Simulation summary

Within DFT-LDA, Fe-substituted wurtzite AlN (4.17% cation-site substitution) (stress-free, one quasi-random Al46Fe2N48 cell) (remark: the same calculation in r2SCAN+rVV10 missed its lab check) is found to have a basal-plane high-frequency permittivity ε∞,11, 3 ∥ c of 4.73 and an extraordinary component of the high-frequency dielectric tensor, E ∥ c of 4.98.
AlN (wurtzite), Ca content 4.17% and Sn content 4.17% of cation sites (stress-free, one quasi-random Al44Ca2Sn2N48 cell) was studied in r2SCAN meta-GGA (remark: the same calculation in r2SCAN+rVV10 missed its lab check), where its basal-plane high-frequency permittivity ε∞,11, 3 ∥ c equals 4.35 and its extraordinary component of the high-frequency dielectric tensor, E ∥ c equals 4.54.